First-principles data

rhombohedral Pb4PtIr3O14 in R-3m by DFT (r2SCAN) => net spin moment 0.00 μB/atom
tetragonal CsRu4GaAl2Ge in P4/nmm by r2SCAN+rVV10 => net spin moment 0.00 μB/atom
trigonal Sc22Hf16N39 in P3m1 by r2SCAN+rVV10 => net spin moment 0.00 μB/atom
Ba3Sr2(BO3)3Br in C2221 by r2SCAN+rVV10 => net spin moment 0.00 μB/atom
trigonal La4Ir2O9 in P321 by hybrid DFT (HSE06) => net spin moment 0.00 μB/atom
orthorhombic SrYPt2 in Pmmn by DFT (r2SCAN) => net spin moment 0.00 μB/atom
ilmenite-type MnGeO3 in R-3 by r2SCAN+U+rVV10 => net spin moment 0.00 μB/atom
orthorhombic Zr2O(AsO4)2 in Cmce by r2SCAN0 => net spin moment 0.00 μB/atom
monoclinic Y2ScTiGe2 in Cm by DFT (r2SCAN) => net spin moment 0.42 μB/atom
CuMg23Cd7GaO32 in P1 by r2SCANh => net spin moment 0.00 μB/atom
tetragonal NaCu2AsS4 in I-42m by HSE06+D3 => net spin moment 0.00 μB/atom
rhombohedral Na3ScCl6 in R-3 by r2SCAN+rVV10 => net spin moment 0.00 μB/atom
triclinic AgMg23Mo7ReN32 in P1 by r2SCANh => net spin moment 0.00 μB/atom
monoclinic Li2Mn2O7 in C2/c by r2SCAN+rVV10 (remark: the magnetic order is undecided) => net spin moment 0.18 μB/atom
monoclinic Cr2ZrTe4 in C2/m by r2SCAN+rVV10 => net spin moment 1.10 μB/atom
rhombohedral Co4Ge3Sb6Se3 in R-3 by r2SCAN+rVV10 => net spin moment 0.00 μB/atom